Crystal & System & Theory & Remark & Result \\
\hline
β-Si3N4(0001) with 6.0 NH2 and 6.0 NH per nm² & band of the Si-H stretch of SiH bonded to two Cl and N (one mode per cell) at the reacting site after the step N-H* + SiHCl3 → N-SiHCl2* + HCl, 1.5 nm² cell & r²SCAN+rVV10 & such values missed their lab check in r2SCAN+rVV10; the product may have lower forms & harmonic wavenumber 2272 cm-1; anharmonic wavenumber (Morse estimate) 2195 cm-1; harmonic wavenumber with D in place of H 1635 cm-1 \\
α-quartz SiO$_{2}$(10-10) surface with 7.6 vicinal silanols/nm² & band of the bend of OH bonded to Hf and Si (mixed with the Si-O stretch of O bonded to Hf and Si; the higher in wavenumber of 2 such; one mode per cell) at the reacting site after the step O-H* + HfCl4 → O-HfCl3* + HCl, computational cell 1.3 nm² in area & GGA-PBEsol & such values missed their lab check in r2SCAN+rVV10; the product may have lower forms & harmonic wavenumber 1092 cm-1 \\
a-InGaZnO$_{4}$ (6.9 OH/nm²) & band of the Ga-O stretch of O bonded to Ga and Zn (mixed with the motion of the slab's own bonds; Zn-O stretch of O bonded to Ga and Zn; one mode per cell) at the reacting site after the step O-H* + O-ZnEt* → (O)2Zn* + C2H6 (earlier: ZnEt2 binds at O-H and loses Et as C2H6), computational cell 1.2 nm² in area & GGA-PBEsol & such values missed their lab check in r2SCAN+rVV10; one small patch, and a learned potential made the glass; the product may have lower forms & harmonic wavenumber 605 cm-1 \\
GaAs(110) with OH and H coadsorbed one per site on all first-layer Ga and As atoms respectively & band of the bend of OH bonded to Ga (the higher in wavenumber of 2 such; 2 modes per cell) at the reacting site after the step O-H* + MoO2Cl2 → O-MoO2Cl* + HCl, computational cell 1.4 nm² in area & rev-vdW-DF2 & the product may have lower forms & harmonic wavenumber (intensity-weighted mean) 930 cm-1 \\
(2×1)-reconstructed Si(100) surface with each dimer capped by one NH$_{2}$ and one H and all NH$_{2}$ on the same side of the row & band of the symmetric C-H stretch of CH3 bonded to N (3 modes per cell) at the reacting site after the step N-H* + Hf(NEtMe)4 → N-Hf(NEtMe)3* + HNEtMe, computational cell 1.2 nm² in area & GGA-PBEsol & the product may have lower forms & harmonic wavenumber (intensity-weighted mean) 2851 cm-1 \\
hydroxylated (-111)-oriented monoclinic HfO$_{2}$ surface with 2.3 × 10¹⁴ terminal and 2.3 × 10¹⁴ bridging OH per cm² & band of the skeletal bend at CH bonded to two C (the 2nd highest in wavenumber of 3 such; one mode per cell) at the reacting site after the step OH* + aniline → NHPh* + H2O, computational cell 1.3 nm² in area & GGA-PBEsol & such values missed their lab check in r2SCAN+rVV10; the product may have lower forms & harmonic wavenumber 615 cm-1 \\
bare Cu(111) surface & band of the bend of CH bonded to two C and Ru (mixed with the C-C stretch of CH bonded to two C and Ru; the 3rd highest in wavenumber of 6 such; 2 modes per cell) at the reacting site after the step RuCp2 → Ru(C5H5)* + C5H5*, computational cell 0.9 nm² in area & r²SCAN+rVV10 & such values missed their lab check in r2SCAN+rVV10; the product may have lower forms & harmonic wavenumber (intensity-weighted mean) 1062 cm-1 \\
bare Ir(111) surface & band of the symmetric Ga-C stretch of CH3 bonded to Ga (one mode per cell) at the reacting site after the step GaMe3 → GaMe2* + Me*, computational cell 1.0 nm² in area & r²SCAN+rVV10 & such values missed their lab check in r2SCAN+rVV10; the product may have lower forms & harmonic wavenumber 506 cm-1; harmonic wavenumber with D in place of H 469 cm-1 \\